PET-OMAD-S+D3(BJ) (machine-learned potential) gives TaVO₅ (Pmn2₁, No. 31) (+1.6% equibiaxial strain in (010)) an energy relative to the unstrained structure of 6.366 meV atom⁻¹ and an average in-plane stress (σxx + σyy)/2 (tensile > 0) of 4.895 GPa.

PET-MAD-S 1.6 (machine-learned potential) gives Li₄ZrS₃O (Cmc2₁, No. 36) (-0.8% [100] uniaxial strain) an energy relative to the unstrained structure of 0.197 meV atom⁻¹ and a σ_uniaxial (tensile > 0) of -0.440 GPa.

GGA-PBE gives antifluorite sodium oxide (+2.4% equibiaxial strain in (110)) an energy relative to the unstrained structure of 4.599 meV atom⁻¹ and an average in-plane stress (σxx + σyy)/2 (tensile > 0) of 2.031 GPa.

MACE-MPA-0 (machine-learned potential) gives YbScSi₂ (Amm2, No. 38) ((100) biaxial strain, ε∥ = +1.5%, ε⊥ = 0) an energy relative to the unstrained structure of 4.535 meV atom⁻¹ and an average in-plane stress (σxx + σyy)/2 (tensile > 0) of 2.307 GPa.